Calculated properties

Within PET-OMat-S (machine-learned potential), tetragonal Mg₂PdZn (P4/mmm, no. 123) (-0.5% uniaxial strain along [001]) is found to have a lowest zone-centre optic mode frequency (negative when imaginary) of 97.93 cm^-1.

Within PBE, tetragonal HgZnTe₂ (P4̄m2, no. 115) (+3% biaxial strain in the (110) plane, other dimensions held) is found to have a lowest zone-centre optic mode frequency (negative when imaginary) of 29.60 cm^-1.

Within PBEsol, hexagonal K₂Be₂AsSb (P6̄m2, no. 187) is found to have a lowest zone-centre optic mode frequency (negative when imaginary) of 52.94 cm^-1.

2H-LiNbS₂ (-3.6% uniaxial strain along [11-20]) was studied in vdW-DF, where its lowest zone-centre optic mode frequency (negative when imaginary) equals 57.61 cm^-1.

2H-SiC (P63mc) was studied in revPBE, where its lowest zone-centre optic mode frequency (negative when imaginary) equals 256.6 cm^-1, its direction-averaged optical dielectric constant equals 7.099, its directionally averaged long-wavelength refractive index equals 2.664 and its ne − no equals 0.070. In the lab, it shows an electronic permittivity of 6.51 (2H, in the basal plane) and a refractive index of 2.6686 (2H, at 500 nm). In the lab, SiC (α (4H or 6H)) shows a size of the birefringence of 0.043 (single crystal, at 589 nm).

Within r2SCAN, NiAs-type SnCu (P63/mmc) is found to have a lowest zone-centre optic mode frequency (negative when imaginary) of 109.1 cm^-1.

PbZnSe2 (P3m1) was studied in optB88-vdW, where its lowest zone-centre optic mode frequency (negative when imaginary) equals 46.30 cm^-1.

Zr2CoCu (Pm) was studied in EAM (force field) (remark: doubtful: it relaxed to a cell whose proportions differ from the given one's by over 8%), where its lowest zone-centre optic mode frequency (negative when imaginary) equals 94.04 cm^-1.

cubic Sn₃N₄ (I4̄3d, no. 220) was studied in PBEsol+D3, where its lowest zone-centre optic mode frequency (negative when imaginary) equals 63.47 cm^-1.

Within MACE-MPA-0 (machine-learned potential), trigonal Cd₆S₃Se₂Te (P3m1, no. 156) is found to have a lowest zone-centre optic mode frequency (negative when imaginary) of 20.72 cm^-1.

monoclinic GaBSb₂ (C2/m, no. 12) was studied in PBE, where its lowest zone-centre optic mode frequency (negative when imaginary) equals 58.62 cm^-1.

cubic Ba₂OsAlS₆ (Fm3̄m, no. 225) was studied in MACE-MPA-0 (machine-learned potential), where its lowest zone-centre optic mode frequency (negative when imaginary) equals -133.4 cm^-1.

Within GFN1-xTB (tight binding), WZ InAs (+1.2% biaxial strain in the (11-20) plane) is found to have a lowest zone-centre optic mode frequency (negative when imaginary) of 17.41 cm^-1.

rhombohedral PbSnSe₂ (R3̄m, no. 166) was studied in PBE, where its lowest zone-centre optic mode frequency (negative when imaginary) equals -38.98 cm^-1.

Ba2AgAuBi2 (P-6m2) (-3% uniaxial strain along [0001]) was studied in r2SCAN, where its lowest zone-centre optic mode frequency (negative when imaginary) equals 34.78 cm^-1.

Within GFN1-xTB (tight binding), NbS2 (P-3m1) (+3% biaxial strain in the (0001) plane) is found to have a lowest zone-centre optic mode frequency (negative when imaginary) of 113.5 cm^-1.

Within GFN1-xTB (tight binding), orthorhombic GeSi₁₁ (Pmm2, no. 25) (+3% uniaxial strain along [010], other dimensions held) is found to have a lowest zone-centre optic mode frequency (negative when imaginary) of 81.69 cm^-1.

Within MACE-MPA-0 (machine-learned potential), Ge2ScSbTe5 (Cm) is found to have a lowest zone-centre optic mode frequency (negative when imaginary) of -55.61 cm^-1.

Within PBEsol, Ti3C2Ge (P63/mmc) (+1.5% biaxial strain in the (0001) plane) is found to have a lowest zone-centre optic mode frequency (negative when imaginary) of 84.68 cm^-1.

Within PET-OMat-S (machine-learned potential), rhombohedral BiSb (R3m, no. 160) (+1.5% biaxial strain in the (11-20) plane) is found to have a lowest zone-centre optic mode frequency (negative when imaginary) of 99.62 cm^-1.

Within PET-MAD-S 1.6 (machine-learned potential), trigonal Ge₇C (P3m1, no. 156) is found to have a lowest zone-centre optic mode frequency (negative when imaginary) of 33.72 cm^-1.

cubic LaAlO3 (Pm-3m) (+2.25% shear strain between [001] and [110]) was studied in PET-MAD-S 1.6 (machine-learned potential), where its lowest zone-centre optic mode frequency (negative when imaginary) equals 141.4 cm^-1.

cubic Ba₂PbSnO₆ (Fm3̄m, no. 225) was studied in PBEsol (remark: doubtful), where its lowest zone-centre optic mode frequency (negative when imaginary) equals -134.6 cm^-1.

tetragonal Cd₄GeS₃Te₂ (I4mm, no. 107) was studied in MACE-MPA-0 (machine-learned potential), where its lowest zone-centre optic mode frequency (negative when imaginary) equals -121.7 cm^-1.

A two-dimensional (2D) nanosheet of Pd₅AlI₂ was studied in r2SCAN, where its lowest zone-centre optic mode frequency (negative when imaginary) equals 58.43 cm^-1.

monoclinic Hg₄S₃Te (Cm, no. 8) was studied in PET-MAD-S 1.6 (machine-learned potential), where its lowest zone-centre optic mode frequency (negative when imaginary) equals 13.83 cm^-1.

cubic Sc₃AlN₄ (Pm3̄m, no. 221) was studied in LDA, where its lowest zone-centre optic mode frequency (negative when imaginary) equals 75.05 cm^-1.

Within PBE, cubic LiMg₂Pt (Fm3̄m, no. 225) (+2% biaxial strain in the (111) plane) is found to have a lowest zone-centre optic mode frequency (negative when imaginary) of 132.9 cm^-1.

Within PBE+D3, Al3InAs4 (P-43m) is found to have a lowest zone-centre optic mode frequency (negative when imaginary) of 66.29 cm^-1.

ScCdInO4 (R3m) was studied in MACE-MPA-0+D3(BJ) (machine-learned potential), where its lowest zone-centre optic mode frequency (negative when imaginary) equals 54.75 cm^-1.

hexagonal GeC (P6₃/mmc, no. 194) was studied in rev-vdW-DF2, where its lowest zone-centre optic mode frequency (negative when imaginary) equals 25.87 cm^-1.

tetragonal HfZrO₄ (P4̄2₁m, no. 113) was studied in PBEsol, where its lowest zone-centre optic mode frequency (negative when imaginary) equals 91.82 cm^-1, its direction-averaged optical dielectric constant equals 4.939, its directionally averaged long-wavelength refractive index equals 2.222 and its ne − no equals 0.136.